| formula | space group | system | functional | remark | result | expt. |
|---|---|---|---|---|---|---|
| La2Mn2O3Te2 | I4/mmm | -0.8% biaxial strain in the (100) plane | LDA+U | - | maximum local spin moment 4.445 μB | - |
| Mg3VO4 | Cmmm | - | HISS | not the ground state | maximum local spin moment 2.431 μB | - |
| Ba3RhO6 | C2/m | - | HSE12s | not the ground state | maximum local spin moment 1.597 μB | - |
| LaTi2SnC | P4/mmm | - | HSE06 hybrid DFT | - | maximum local spin moment 1.047 μB | - |
| Ni4SnSiO8 | F-43m | at 8 GPa | LDA+U | - | maximum local spin moment 1.734 μB | - |
| zinc blende MnTe | - | on the lattice of MgTe | DFT (PBEsol) | - | maximum local spin moment 4.258 μB | unstrained MnTe (NiAs type, P63/mmc): ordered moment 5 μB (for Mn) |
| CsOsF6 | R-3 | +1.5% uniaxial strain along [1-100] | GAM | - | maximum local spin moment 2.206 μB; E_strain 0.388 meV atom⁻¹; longitudinal stress in uniaxial tension (+) or compression (−) 0.452 GPa | - |
| Ba2IrZnO6 | Fm-3m | +2% biaxial strain in the (001) plane, other dimensions held | HSE06 hybrid DFT | not the ground state | maximum local spin moment 1.419 μB; E_strain 9.068 meV atom⁻¹; average in-plane stress (tensile positive) 5.156 GPa | - |
| orthorhombic CuGeO3 | - | - | MGGAC | not the ground state | maximum local spin moment 0.735 μB | - |
| LiOsCl6 | P-1 | - | optPBE-vdW | - | maximum local spin moment 1.745 μB | - |
| VF2Cl2 | P2/c | at 3 GPa | r²SCAN+D3(BJ) | - | maximum local spin moment 0.905 μB | - |
| LiFeTi2O6 | R3 | - | HSE06 hybrid DFT | not the ground state | maximum local spin moment 4.161 μB | - |
| ordered CuBr1.5Cl0.5 | Pm | - | r²SCAN+D3(BJ) | - | maximum local spin moment 0.525 μB | - |
| EuC2 | I4/mmm | - | DFT (PBEsol) | - | maximum local spin moment 6.492 μB | - |
| VWTaO6 | P42nm | - | HLE17 | not the ground state; doubtful: differences from other cells or methods may come from unequal k-meshes, smearings or other settings | maximum local spin moment 2.417 μB | - |
| Mn2Pb3Se2Te3 | R3m | - | DFT (PBEsol) | not the ground state | maximum local spin moment 4.408 μB | - |
| LiLa2FeO6 | R-3 | - | PBEsol+SOC | not the ground state | maximum local spin moment 2.280 μB; magnitude of the largest atomic orbital magnetic moment 0.001 μB | - |
| K2CoF2Br2 | C2/m | - | r²SCAN+rVV10 | - | maximum local spin moment 2.553 μB | - |
| corundum-type V2O3 | R-3c | +0.8% uniaxial strain along [0001] | HSE06 hybrid DFT | - | maximum local spin moment 1.675 μB; E_strain 0.584 meV atom⁻¹; longitudinal stress in uniaxial tension (+) or compression (−) 2.220 GPa | unstrained V2O3 (R-3c): ordered moment 1.2 μB (for V) |
| NiNb2O6 | C2/m | - | vdW-DF | - | maximum local spin moment 1.599 μB | - |
| NiGa2Se4 | I-4 | - | HSE06 hybrid DFT | - | maximum local spin moment 1.460 μB | - |
| Sr2K2NiO2Te2 | I4/mmm | - | r2SCAN meta-GGA | not the ground state | maximum local spin moment 1.656 μB | - |
| CsFeF6 | R-3m | on the lattice of CsOsF6 | r²SCAN+SOC | - | maximum local spin moment 2.485 μB; magnitude of the largest atomic orbital magnetic moment 0.002 μB | - |
| FrMnCl3 | P63/mmc | - | r²SCAN+rVV10 | not the ground state | maximum local spin moment 4.547 μB | - |